First-principles data

* rock-salt SrTe (Fm-3m), +3% equibiaxial strain in (001): PBE volume 39.9 Å³ per atom